Q: What does r²SCAN on HSE06 geometries give for the Sc-F pair (Sc_{Si}–F_{C}) in 4H-silicon carbide (4H polytype, charge -1, spin 1/2, on the hexagonal site of Si and the quasi-cubic site of C, about Cs symmetry, nucleus: C with 4 Si at 1.84 to 1.90 Å, 3.55 Å from the atom with the most spin, mean of 2 alike)?
A: The net spin on the atom (in its Voronoi cell) is 0.023 electrons.

Q: What does PBEsol on HSE06 geometries give for the Nb-La pair (Nb_{Hf}–La_{Hf}) in monoclinic hafnium oxide (space group P21/c) (charge +2, spin 1, about C1 symmetry, nucleus: Hf with 7 O at 2.00 to 2.42 Å, 7.44 Å from the atom with the most spin)?
A: The net spin on the atom (in its Voronoi cell) is -0.009 electrons.

Task: estimate the HSE06 result for Cl on O's site next to N on O's site in monoclinic ZrO2 (space group P21/c) (charge +1, spin 1/2, on the O site with 3 Zr at a mean 2.09 Å and the O site with 3 Zr at a mean 2.09 Å, about C1 symmetry, nucleus: Zr with 5 O at 2.04 to 2.24 Å, 1 N at 2.16 Å and 1 Cl at 2.63 Å, 2.16 Å from the atom with the most spin) (remark: this charge is never the stable one).
Answer: net spin on the atom (in its Voronoi cell) -0.006 electrons, net s spin on the atom (in its PAW sphere) -0.003 electrons, net d spin on the atom (in its PAW sphere) -0.008 electrons and net f spin on the atom (in its PAW sphere) 0.001 electrons